{"compound": "Al3 As1 In1 Sb3", "space_group": "R3m, no. 160", "method": "PET-OMat-S (machine-learned potential)", "longitudinal speed of sound in a polycrystal [km/s]": 4.380, "transverse speed of sound in a polycrystal [km/s]": 2.463, "elastic Debye temperature [K]": 262.9}
{"compound": "TiIrO₄ (titanium iridium oxide)", "space_group": "Cmmm, no. 65", "system": "(010) facet, 9.7 Å film", "method": "PBEsol", "work function [eV]": 5.73}
{"compound": "InGaO₃ (indium gallium oxide)", "space_group": "R3̄, no. 148", "system": "(0001) facet, 9.4 Å film", "method": "PBE", "electron affinity [eV]": 4.37}
{"compound": "Cl1 O8 Y6", "space_group": "P1, no. 1", "system": "close pair", "method": "optB88-vdW", "remark": "doubtful: it includes the strain energy of another functional's geometry", "interaction energy of the pair (negative for attraction) [eV]": 0.218}
{"compound": "As2 Ga3 P1", "space_group": "P3m1, no. 156", "system": "S_P defect, 1 in 4", "method": "PET-OMAD-S+D3(BJ) (machine-learned potential)", "substitution energy [eV]": -0.38}
{"compound": "As2 Ga1 In2 P1(010) surface", "space_group": "Cm, no. 8", "system": "4.2 Å film", "method": "RPBE", "electron affinity [eV]": 3.42}
{"compound": "Pd5CdAs", "space_group": "P4/mmm", "system": "Pb substituting for As, 1 in 4", "method": "PBE", "remark": "doubtful", "density of states within about 0.4 eV of the Fermi level [states/eV per atom]": 0.427}
{"compound": "Hf2SnSiO8", "space_group": "I-4m2", "system": "neutral Sn vacancy, 48-atom cell", "method": "optB88-vdW", "net spin moment of the cell [μB]": 4, "largest spin moment on one atom [μB]": 0.600}